Simulation summary

According to PBEsol, EuO4SrV (I4mm, tetragonal) (uniaxially strained by +1% along [100]) has a c-axis lattice parameter of 12.36 Å, a ρ of 6.615 g/cm3, a mean nearest-neighbour (NN) spacing of 2.067 Å, a smallest first-neighbour distance of vanadium of 1.887 Å, a largest V–ligand distance in the first coordination shell of 2.031 Å and a mean transverse normal strain of -0.249 %.

According to PBE, O6RuSr2Ti (I4/m, tetragonal) ((110) in-plane biaxial strain of -3%) has a c-axis lattice parameter of 7.652 Å, a ρ of 5.930 g/cm3, a mean nearest-neighbour (NN) spacing of 2.080 Å, a smallest first-neighbour distance of oxygen of 1.895 Å, a largest O–ligand distance in the first coordination shell of 2.013 Å and a lattice strain perpendicular to the (110) planes of 2.188 %.

At the PBEsol level, YbSnWO6 (P4mm) (remark: doubtful) shows a c-axis lattice parameter of 8.012 Å.

According to PBEsol, Co2IrPt (I-4m2, tetragonal) ((100) in-plane biaxial strain of +1%) has a c-axis lattice parameter of 7.523 Å, a ρ of 16.61 g/cm3, a mean nearest-neighbour (NN) spacing of 2.591 Å, a smallest first-neighbour distance of platinum of 2.591 Å, a largest Pt–ligand distance in the first coordination shell of 2.635 Å and a lattice strain perpendicular to the (100) planes of -1.093 %.